Simulation summary

According to WC, the (100) surface of HfPd2Si2 in I4/mmm (7.8 Å film) (remark: doubtful: it includes the strain energy of another functional's geometry) has a surface energy of 2.0 J/m².
At the PBEsol level, the (001) surface plane of HfAs in #63 (17.5 Å film) shows a surface energy of 2.0 J/m².
At the PET-OMAD-S (machine-learned potential) level, the (11-20) surface plane of SrAl in #166 (11.2 Å film) shows a surface energy of 0.7 J/m².
At the SevenNet-l3i5 (machine-learned potential) level, the (010) surface of FeSbSe in P21/c (9.0 Å film) shows a surface energy of 0.7 J/m².
At the r2SCAN+SOC level, the (110) surface of AgCuAu2Sn2 in Cmme (8.0 Å film) (remark: doubtful: it includes the strain energy of another functional's geometry) shows a surface energy of 0.7 J/m².
According to PBEsol, the (0001) surface plane of Te in #152 (9.9 Å film) has a surface energy of 0.5 J/m².
At the r²SCAN level, the (10-10) surface of NaLiNb2Se4 in P-3m1 (6.1 Å film) shows a surface energy of 1.1 J/m².
According to N12, the (11-20) surface plane of Mg2CoSn in #194 (8.8 Å film) (remark: doubtful: it includes the strain energy of another functional's geometry) has a surface energy of 1.3 J/m².